Calculated properties

According to AM05, NaFe2Sb2 [I4/mmm] (+1.6% uniaxial strain along [100]) has a net moment of 0.82 μB/atom.